DFT results

* Zr₆PtPd (Pm-3): HISS average volume per atom 20.3 Å³/atom
* CaFe₂Al₃ (P4/mmm): r2SCAN E_f -0.15 eV/atom
* CsClF₆ (R-3m), +2% strain applied along the [11-20] axis: r2SCAN (remark: without LO-TO splitting) highest phonon wavenumber at q = 0 (without LO–TO splitting) 597 cm-1
* MgGeTe2 (R-3m): HSE06 theoretical band gap 0.61 eV